crystal & symmetry & case & experimental value & method & remark & result \\
\hline
monoclinic ordered Ge₀.₂Si₀.₈ & C2/m & Ga-for-Ge substitution, 1 out of 6 & - & GGA-PBE & doubtful: it includes the strain energy of another functional's geometry & energy of substitution 0.45 eV \\
Mg3Zn5O8 & Cm & Al substituting for Zn (site 2 of 4), 1 in 10 & - & LDA & doubtful: it includes the strain energy of another functional's geometry & energy of substitution -2.41 eV \\
In & Im-3m & (110) surface, 13.5 Å film & In (I4/mmm): mean surface energy 0.63 J/m² (generally measured just below the melting point) & GGA-PBE & - & surface energy 0.32 J/m2 \\
MnS & - & (001)-oriented slab, ca. 12 Å thick & - & GGA-PBE & not the ground state & density of electronic states g(E) within roughly 0.2 eV on either side of the Fermi level 0.606 states/eV per atom; DOS spin polarization near E_F -22.23 %; largest atomic spin magnetic moment 3.954 Bohr magnetons \\
ZrMoSe2Te2 & Cm & sheet, 1 layer & - & PBE+D3(BJ) & - & electron work function 4.77 eV \\
orthorhombic TiRuIrAl & Cmm2 & neutral Ir-on-Ru antisite defect, 32-atom supercell at +3.6% equibiaxial strain parallel to (110), pure elements as reservoirs & - & GGA-PBE & doubtful: it includes the strain energy of another functional's geometry & energy of formation -0.09 eV \\
cubic FePb₂TaO₆ & Fm3̄m & - & - & WC & - & computed maximum bandgap in the neighbourhood of the Fermi energy 0.213 eV; computed energy of the lowest unoccupied state relative to the highest occupied state 0.213 eV \\
monoclinic MgCdZn₆O₈ & Cm & F-for-O substitution (site 2 of 6), 1 out of 16 & - & SevenNet-0 (machine-learned potential) & - & energy of substitution -0.19 eV \\